TiSi2 (space group Fddd), randomly placed interstitial O atoms, 11.9 per 100 lattice sites
functional: PBEsol
remark: the interstitials may not be on their most stable site; not fully relaxed
density: 4.06 g/cm3
volumetric strain with respect to the ideal crystal with an equal number of sites (error bar of at least 0.5 percentage points): 8.6 %

zinc-blende gallium(III) arsenide, gallium vacancy (VGa), total magnetic moment 1 μB for q = -2 and 0 μB for q = -3
functional: r2SCAN
remark: this method missed its lab check
(2-/3-) defect level above the top of the valence band: 0.57 eV
(2-/3-) defect level below the bottom of the conduction band: 0.39 eV

amorphous In-Ga-Zn oxide (In:Ga:Zn = 1:1:4), Ga atom (bonded to 4 O; 3.00 Å from the defect) at an O vacancy holding one H (charge +1; as H on metal; the missing O was bonded to 1 In and 2 Zn; nearest metals Zn at 1.8 Å, In at 2.0 Å, Zn at 3.0 Å, Zn at 3.1 Å and Ga at 3.1 Å)
functional: HSE06 on r2SCAN geometries
remark: such values missed their lab check; a learned potential made the glass
C_Q (e²qQ/h) of ⁷¹Ga: 22.5 MHz

Nb-substituted InGaZnO4 (R3m, 25% of the Zn sublattice, 3.1×10²¹ cm⁻³), Ga and Zn ordered into separate layers, periodic impurities in the neutral charge state, lattice vectors from r2SCAN before doping, SOC off
functional: LAK on r2SCAN geometries
remark: not checked against measurements; the valence band edge is ill-defined
shift on doping of the fourth-lowest level into which the valence band edge splits (majority spin): -0.516 eV
spectral weight of the fourth-lowest level into which the valence band edge splits (majority spin): 34 %
shift on doping of the fifth-lowest level into which the valence band edge splits (majority spin): 5.176 eV
spectral weight of the fifth-lowest level into which the valence band edge splits (majority spin): 15 %

aqueous [Mn(NH3)4(H2O)2]³⁺, octahedral, quintet
functional: ωB97M-V/SMD//B3LYP-D4 with no outer waters
Mn partial atomic charge (IAO): 1.67 e
mean charge on an ammine (NH3) ligand from intrinsic atomic orbital analysis: 0.28 e
average IAO charge per water ligand: 0.09 e
q_IAO(most positive H): 0.439 e
spin population ρ_s(Mn): 4.03

OH-terminated wz-CoO(0001), 5.7 bridge-bonded OH per nm², a model for cobalt's native oxide, reaction OH* + BuPO3H2 → O2P(OH)Bu* + H2O (BuPO3H2 = butylphosphonic acid), 1.40 nm² supercell
functional: optB88-vdW//r2SCAN+rVV10
remark: not checked against measurements; this method nearly closes the oxide's gap
reaction energy from the separated reactants to the adsorbed products: -2.48 eV
ΔE, separated reactants → separated products: -1.29 eV
desorption energy of the gaseous by-product: 1.19 eV

amorphous mixed oxide of indium, gallium and zinc in the atomic proportions 1:3:2, In atom (bonded to 5 O; 3.57 Å from the defect) at an O vacancy holding one H (charge -1; as H on metal; the missing O was bonded to 2 Ga and 1 Zn; nearest metals Zn at 1.9 Å, Ga at 2.0 Å, Ga at 2.7 Å, Ga at 3.2 Å and In at 3.4 Å)
functional: LAK on r2SCAN geometries
remark: such values missed their lab check, which had only other elements; a learned potential made the glass; metals trap two of the electrons, and in HSE06 such forms are almost never as stable as charge +1
¹¹⁵In NMR quadrupolar coupling parameter C_Q: 178 MHz

aqueous reaction H8F2O5Si5 (SMILES F[Si]1(F)O[SiH2]O[SiH2]O[SiH2]O[SiH2]O1) + H3PO4 → SiF2(OP(O)(OH)2)(OSiH2OSiH2OSiH2OSiH2OH), undissociated solutes at 1 mol L⁻¹ in pure water, no explicit solvent molecules
functional: PBE0-D3(BJ)/SMD//B3LYP-D4
remark: checked against only a few measurements
Δ_rG(25 °C): 33.3 kJ mol⁻¹

AlN in the B4 (wurtzite) structure, (0001) layer biaxially strained by 0%
functional: r2SCAN
remark: not checked against measurements
static dielectric constant perpendicular to c at fixed strain: 7.76
static dielectric constant along c at fixed strain: 9.17

gaseous HfF3⁺, singlet, cation of: hafnium trifluoride
functional: ωB97X-D3(BJ)
Hirshfeld atomic charge of Hf: 1.54 e
Hirshfeld atomic charge of each F: -0.18 e

aqueous cleavage of the Si-Si bond of Si(AsH2)(SiH3)(OH)-SiH3 (a cluster model of silicon with arsenic) by water, adduct-free direct route in pure H₂O, 3 explicit waters in addition to the reactants
functional: ωB97M-V/SMD//B3LYP-D4
remark: this method missed its lab check; the change with temperature is unreliable
activation free energy at 80 °C (largest rise from the reactants or any earlier minimum): 118.6 kJ mol⁻¹
per-bond log10 TST rate (rate in s⁻¹) in water alone at T = 80 °C: -4.7
activation free energy at 160 °C (largest rise from the reactants or any earlier minimum): 132.7 kJ mol⁻¹
per-bond log10 TST rate (rate in s⁻¹) in water alone at T = 160 °C: -3.0

180° (100) wall between ferroelectric domains of Pca21 orthorhombic ZrO2, model with retained tetragonal pattern and half-cell polar-layer offset, -2% biaxial strain perpendicular to the polarization axis
functional: HSE06 on r2SCAN+rVV10 geometries
remark: not checked against measurements; the cell's two walls may interact; no true barrier, as the top lies below an end in this method
barrier for the whole wall to move one step, with oxygen staying in its cation tetrahedron: -5.9 mJ/m²

the product complex of the gas-phase ligand exchange VOCl3 + BH3 → VH(O)Cl2 + BH2Cl, singlet
functional: ωB97X-D3(BJ)
B–Cl separation for the bond created by the reaction: 1.81 Å
boron-chlorine bond order from Mayer analysis for the bond that the reaction forms: 1.12

zinc-blende boron nitride, vacancy–carbon defect pair (VN–CN), most stable configuration of each charge state
functional: HSE06
remark: not checked against measurements
relaxation volume (charge state +2, electron reservoir at the VBM): 6.1 Å3
charge-state +2 relaxation volume, Fermi level pinned to the conduction band edge: 7.1 Å3
biaxial strain coefficient of the defect formation energy ((001) plane, tensile positive), lowest value over all orientations, charge state +2, Fermi energy at the valence-band edge: -267 meV/%
maximum dE_f/dε over defect orientations for biaxial tensile strain in the (001) plane, q = +2, E_F at the VBM: -184 meV/%
minimum ∂E_form/∂ε over orientations, uniaxial tension along [110] with lateral relaxation, charge state +2, Fermi level at E_v: -143 meV/%
max. dE_f/dε over orientations (uniaxial stress ∥ [110], tensile ε > 0, q = +2, E_F = E_VBM): -66 meV/%

the aqueous oxidation of the Si-Si bond of Si(SiH3)F2-SiH3 (a cluster model of silicon) by H2O2 with F⁻, 3 further explicit waters, etchant at 1 mol/L, its parts already together, multistep oxidation
functional: DLPNO-CCSD(T)/CBS//B3LYP-D4 plus ωB97M-V/SMD solvation
remark: this method missed its lab check
Gibbs free energy of activation ΔG‡ at 25 °C for the greatest climb from the reactants or any previously reached minimum (whether or not on the path): 43.6 kJ mol⁻¹
log10(k_Eyring/s⁻¹) per bond at 25 °C with 1 mol/L pre-associated etchant: 5.2

O interstitial near the amorphous HfO2/amorphous InGaZn4O7 interface, 7.1 Å into the amorphous InGaZn4O7 from interface 1, bonded to 1 In + 1 O + 1 Zn at charge 0, bonded to 1 Ga + 1 In + 1 Zn at charge -2, Fermi level at the VBM of amorphous InGaZn4O7, against O2 molecules
functional: HSE06
remark: one site in one model; the defect moves or rebonds away from this site; not converged with the cell's size; not checked against measurements
formation energy of the -2 charge state: 4.25 eV

dried a-SiO2 slab with a free OH coverage of 1.4 nm⁻² and strained Si exposed at the surface, O atom (in C5HF6O2; bonded to C) of reacted hexafluoroacetylacetone (enol) (split into C5HF6O2 (on Si) and H (on O)), adsorbed at an areal density of 0.69/nm²
functional: r2SCAN ΔSCF on r2SCAN+rVV10 geometries
remark: its lab check passed, but had no case like this; one small patch, and a learned potential made the glass; the surface is metastable, as it has a lower form; other products may be lower
oxygen 1s ionisation energy referred to the adsorbate-free surface's vacuum level after calibration against a single measured line: 537.86 eV
O 1s CLS relative to the substrate component: -0.31 eV
initial-state O 1s chemical shift referenced to the substrate signal: 0.19 eV
screening component of the substrate-referenced oxygen 1s binding-energy shift: -0.50 eV

gaseous GeH3(NHMe), name: (methylamino)germane
functional: ωB97M-V//ωB97X-D3(BJ)
N 2p contribution to the hole orbital after ionisation without geometry relaxation: 75 %
H 1s contribution to the hole orbital after ionisation without geometry relaxation: 18 %
r.m.s. radius of the orbital that loses an electron on vertical ionisation: 1.5 Å

crystalline Ga(C7H13N)Cl2H (C7H13N SMILES: C1CN2CCC1CC2), molecular crystal, space group Pbcm, 4 formula units per primitive cell
functional: rev-vdW-DF2
remark: this method missed its lab check on differences between like compounds
zero-point energy contribution to the sublimation enthalpy: -1.8 kJ mol⁻¹

fourth transition state in the aqueous cleavage of the Si-N bond of SiF3-NHSiH3 (a cluster model of silicon nitride) by water (helped by H2PO4⁻), 3 further explicit waters, etchant at 1 mol/L, associative path; at this point: H transfer
functional: B3LYP-D4/C-PCM
silicon–nitrogen separation along the bond to the leaving group: 1.958 Å
imaginary frequency magnitude: 759 cm-1

AlSc (space group Pm-3m, No. 221), oxygen hopping between interstitial positions
functional: r2SCAN+rVV10 on rescaled r2SCAN geometries
remark: not checked against measurements
classical energy barrier to three-dimensional migration (no ZPE): 2.35 eV
migration energy E_m for three-dimensional diffusion including r2SCAN ZPE: 2.34 eV

SiH2(NHtBu)2 adsorbed on fluorinated monoclinic HfO2(-111), with 18.3 F per nm², coverage 0.76 per nm², intact
functional: r2SCAN+rVV10
remark: not checked against measurements; the surface is metastable, as it has a lower form; a bond of the surface opens
E_slab+ads − E_slab − E_ads,free: -1.14 eV

(2×1)-reconstructed Si0.5Ge0.5(100) surface with each dimer atom capped by a single H, band of the symmetric C-H stretch of CH3 bonded to N (6 modes per cell) at the reacting site after the step Si-H* + Hf(NMe2)4 → Si-Hf(NMe2)3* + HNMe2, cell area 1.2 nm²
functional: PBEsol
remark: one random arrangement of the alloy; the product may have lower forms
d_avg of the bonds involved in the stretching mode: 1.112 Å

the bcc Ta(110) / Al-terminated θ-CuAl2(110) junction, listed from the bottom up, matched at 10:4 surface cells, strained by up to 1.4%, each crystal's close-packed rows turned from the last one's by 3°
functional: RPBE
remark: the same calculation in r2SCAN missed its lab check; an idealized interface; a lower structure may exist
work of adhesion between lower tantalum and upper CuAl2: 2.59 J/m^2